Simulation summary

substitutional P atom in the top layer of Rh(111) / BEEF-vdW on rescaled rev-vdW-DF2 geometries (remark: the same calculation in rev-vdW-DF2 missed its lab check on pure metals) / substitution energy E_sub with PH3 gas minus 3/2 H2 as the P reservoir and solid Rh as the Rh reservoir: -1.46 eV / segregation energy E_seg with respect to the same type of site at a depth of 4.3 Å (negative if this site is favoured): -1.24 eV
N in place of one Mo atom 1.7 Å below the Si-terminated hexagonal MoSi2(10-11) surface, N relaxes off the site / rev-vdW-DF2 (remark: this method missed its lab check on pure metals; metastable, as a structure with a displaced host atom lies lower) / substitution energy E_sub with NH3 gas minus 3/2 H2 as the N reservoir and solid Mo as the Mo reservoir: 2.51 eV / segregation energy E_seg with respect to the same type of site at a depth of 4.6 Å (negative if this site is favoured): -1.75 eV
substitutional H on one Si site 3.1 Å below the Si-terminated C54-TiSi2(111) surface, axes a < b < c, H sits at the side of the vacancy, whose formation is included / r2SCAN+rVV10 on rescaled rev-vdW-DF2 geometries (remark: the same calculation in rev-vdW-DF2 missed its lab check on pure metals; the clean surface is partly reconstructed) / substitution energy (H taken from gaseous ½ H2, Si returned to solid Si): 1.40 eV / segregation energy E_seg with respect to the same type of site at a depth of 4.4 Å (negative if this site is favoured): -0.48 eV
one iodine atom incorporated on the molybdenum sublattice of Mo3Si at 4.1 Å below the silicon-terminated (110) face / rev-vdW-DF2 (remark: this method missed its lab check on pure metals) / E_sub (I from HI(g) − ½H2(g), Mo to Mo(s)): 4.97 eV